Co4Mo4SiGe3 (space group No. 215) was studied in PET-OMat-S (machine-learned potential), where its enthalpy of formation equals -0.1 eV atom⁻¹.

BiY2O2 (space group No. 139) was studied in r²SCAN, where its electronic density of states near the Fermi level (within about 0.2 eV) equals 0.118 states/eV per atom.

AlGa4PAs4 (space group R3m) was studied in PET-MAD-S 1.6 (machine-learned potential), where its enthalpy of formation equals -0.5 eV atom⁻¹.

H4GeNI3 (space group No. 146) was studied in SevenNet-0+D3(BJ) (machine-learned potential) (remark: doubtful: it relaxed to a cell whose proportions differ from the given one's by over 8%), where its lowest ω_opt(Γ) (< 0 if imaginary) equals -112.1 cm-1.

Within v2-sregTM, CuAg4Ba2Ge3 (space group No. 115) is found to have an electronic density of states near the Fermi level (within about 0.2 eV) of 0.432 states/eV per atom.

CuP2WSe6 (space group No. 5) was studied in r²SCAN+rVV10 (remark: doubtful: a missing or small moment may come from starting with too little spin, or none), where its enthalpy of formation equals -0.1 eV atom⁻¹.

PdNiBaP4 (space group No. 119) (uniaxial [100] strain of -1%) was studied in GGA-PBEsol, where its electronic density of states near the Fermi level (within about 0.2 eV) equals 0.354 states/eV per atom, its strain energy equals 0.255 meV/atom and its σ_uniaxial (tensile > 0) equals -0.384 GPa.

W3TaS4Se4 (space group No. 44) (-2.4% (010) biaxial strain, out-of-plane dimension fixed) was studied in HISS, where its calculated energy gap equals 0.0 eV.

ZnBa4O5 (space group No. 79) was studied in LDA, where its CBM effective mass equals 0.38 m_0.

chalcopyrite GaCuS2 (space group No. 122) (uniaxial [100] strain of +0.75%) was studied in PBEsol+D3(BJ), where its calculated E_g^dir equals 0.787 eV. In the lab, unstrained GaCuS2 (chalcopyrite, I-42d) shows a band gap of 2.4 eV (300 K).

AgKO2 (space group No. 12) was studied in GGA-PBEsol, where its CBM effective mass equals 0.82 m_0.

Zr2SiC (space group No. 194) was studied in PET-OMAD-S (machine-learned potential), where its enthalpy of formation equals -0.9 eV atom⁻¹.

Al4Ni2CoNb (space group No. 123) was studied in HSE (remark: doubtful: it includes the strain energy of another functional's geometry), where its enthalpy of formation equals -0.5 eV atom⁻¹.

Within GGA-PBEsol, GaAu3Ca2 (space group No. 166) is found to have an electronic density of states near the Fermi level (within about 0.2 eV) of 0.496 states/eV per atom, a G_H of 29.88 GPa, an E_VRH of 80.40 GPa, a C11 of 126.2 GPa, a C12 of 68.58 GPa and a C13 of 62.67 GPa.

Zr27O49 (space group P3m1) (-0.8% biaxial strain in the (11-20) plane) was studied in r²SCAN, where its strain energy equals 1.702 meV/atom and its direction-averaged in-plane stress σ_ip (positive for tension) equals -2.996 GPa.

Within r²SCAN, In2V3 (space group No. 166) (at a pressure of 2 GPa) is found to have a cell volume per atom of 16 Å³ per atom.

Al3Cu2Pd (space group No. 123) (-1.6% isotropic strain within the (001) plane) was studied in LDA, where its electronic density of states near the Fermi level (within about 0.2 eV) equals 0.218 states/eV per atom.

IrRhCo8 (space group No. 156) was studied in r²SCAN, where its electronic density of states near the Fermi level (within about 0.2 eV) equals 0.775 states/eV per atom, its electron spin polarization in an energy window around E_F equals -49.90 % and its largest on-site spin moment equals 1.950 μB.

Within GGA-PBEsol, Ni4Co5Rh (space group No. 156) (-1.5% isotropic strain within the (0001) plane) is found to have a cell volume per atom of 11 Å³ per atom.

Within SOGGA, Nb2MgS4 (space group No. 58) is found to have a cell volume per atom of 17 Å³ per atom.

Within HSE06+D3(BJ), C8H12 (space group No. 15) (at a pressure of 6 GPa) is found to have a calculated energy gap of 7.2 eV.

Within MACE-MPA-0 (machine-learned potential), TiCo5 (space group Cm) is found to have a G_H of 62.18 GPa, an E_VRH of 167.3 GPa, a Poisson's ratio from the Hill-averaged bulk and shear moduli of 0.346, a longitudinal wave speed c_L in a polycrystal of 5.676 km/s, a polycrystalline transverse sound velocity of 2.757 km/s and a θ_D from the mean sound velocity of 407.6 K.

Within GGA-PBEsol, LiGeBiSe3 (space group No. 8) is found to have an enthalpy of formation of -0.5 eV atom⁻¹.

SnGeSSe (space group No. 10) was studied in AM05, where its cell volume per atom equals 23 Å³ per atom.

Within GGA-PBEsol, Fe3Al2Ge (space group P-3m1) (on the lattice of Fe3Al2Si) is found to have a mean nearest-neighbour distance of 2.406 Å and an average distance from the Ge site to its 8 nearest neighbors of 2.413 Å.

MAX-phase GaTa2C (uniaxial [1-100] strain of +1.5%) was studied in GGA-PBEsol, where its calculated energy gap equals 0.0 eV.

Tl2MnF6 (space group P-3m1) was studied in TM, where its calculated energy gap equals 2.1 eV.

AlHf4C3 (space group No. 194) was studied in PET-OMAD-S (machine-learned potential), where its enthalpy of formation equals -0.9 eV atom⁻¹.

Mg3Se2Te (space group P3m1) was studied in HSEsol, where its calculated E_g^dir equals 2.369 eV.

Within HISS, PdCo3Pt (space group No. 44) (at the lattice parameters of FeCo3Pd) is found to have a calculated energy gap of 0.0 eV.

Within GGA-PBEsol, Ga3MnMg2 (space group No. 166) is found to have a net magnetic moment μ of 0.0 Bohr magnetons per atom.

Within rMS-RPBEl, Mn6BSi2 (space group P-62m) (no spin) is found to have an electronic density of states near the Fermi level (within about 0.2 eV) of 1.592 states/eV per atom and an energy difference ΔE with respect to the ferromagnetically initialised state of 254.4 meV per Mn atom.